Pd in Fm-3m, at 2.5 GPa; r2SCAN; density of states within about 0.2 eV of the Fermi energy: 1.999 states/eV per atom; mean magnitude of the group velocity on the Fermi surface: 3.014 10⁵ m/s
HfWMo2N4 in C2/m; r2SCAN; density of states within about 0.2 eV of the Fermi energy: 0.323 states/eV per atom
GeBiGaS4 in I-4m2, No. 119, under 1 GPa pressure; PBE; density of states within about 0.2 eV of the Fermi energy: 0.108 states/eV per atom
CoNiSi4 in R-3m, +3% uniaxial strain along [0001]; LDA; density of states within about 0.2 eV of the Fermi energy: 0.208 states/eV per atom
V2W3C2N3 in Pm, No. 6, -1.5% equibiaxial strain in (001); LDA; density of states within about 0.2 eV of the Fermi energy: 0.184 states/eV per atom; half-trace of the in-plane stress tensor (compression negative): -14.79 GPa
Mg2GeZnS4 in P4mm, No. 99; LDA; density of states within about 0.2 eV of the Fermi energy: 0.050 states/eV per atom
NbWMoNi in F-43m, No. 216; PBE; density of states within about 0.2 eV of the Fermi energy: 1.226 states/eV per atom; mean magnitude of the group velocity on the Fermi surface: 2.589 10⁵ m/s
MnSn2 in I4/mcm, No. 140, (100) biaxial strain, ε∥ = -2.25%, ε⊥ = 0; LDA (VWN); density of states within about 0.2 eV of the Fermi energy: 0.607 states/eV per atom; DOS spin polarization near EF: -28.38 %; max. atomic spin moment ms: 1.906 Bohr magnetons; vs observed: unstrained MnSn2 (I4/mcm): ordered moment = 2.33 μB (for Mn)
IrNiGeSi in P2_1/m, No. 11; PBEsol; density of states within about 0.2 eV of the Fermi energy: 0.291 states/eV per atom
FeCo2Ni in P4/mmm, No. 123, +1.2% equibiaxial strain in (001); PBEsol; density of states within about 0.2 eV of the Fermi energy: 1.124 states/eV per atom; mean magnitude of the group velocity on the Fermi surface: 2.853 10⁵ m/s; DOS spin polarization near EF: -63.16 %; max. atomic spin moment ms: 2.391 Bohr magnetons; energy difference ΔE with respect to the unstrained lattice: 2.607 meV atom⁻¹; half-trace of the in-plane stress tensor (compression negative): 3.410 GPa
ZrVSi2 in Pmn2_1, No. 31, +5.4% shear deformation between [001] and [010]; LDA; density of states within about 0.2 eV of the Fermi energy: 0.658 states/eV per atom; energy difference ΔE with respect to the unstrained lattice: 14.02 meV atom⁻¹; shear stress component: 5.633 GPa
MoVS4 in P-6m2, No. 187, uniaxially strained by -1% along [1-100]; rev-vdW-DF2; density of states within about 0.2 eV of the Fermi energy: 0.350 states/eV per atom; DOS spin polarization near EF: -30.13 %; max. atomic spin moment ms: 0.630 Bohr magnetons; energy difference ΔE with respect to the unstrained lattice: 1.095 meV atom⁻¹; applied uniaxial stress (σ > 0 for tension): -1.889 GPa
TaNbCo6 in P-6m2, No. 187; rSCAN; density of states within about 0.2 eV of the Fermi energy: 0.828 states/eV per atom
ScLi2 in I4/mmm, No. 139, using the ScAg2 cell parameters; WC; density of states within about 0.2 eV of the Fermi energy: 0.893 states/eV per atom; mean magnitude of the group velocity on the Fermi surface: 2.722 10⁵ m/s
Li2FeTe2 in P-4m2; rSCAN (remark: not the ground state); density of states within about 0.2 eV of the Fermi energy: 0.229 states/eV per atom; DOS spin polarization near EF: -99.36 %; max. atomic spin moment ms: 3.463 Bohr magnetons
MoFeCuIn in P4mm; PBE; density of states within about 0.2 eV of the Fermi energy: 0.779 states/eV per atom; mean magnitude of the group velocity on the Fermi surface: 3.000 10⁵ m/s; DOS spin polarization near EF: -9.44 %; max. atomic spin moment ms: 2.211 Bohr magnetons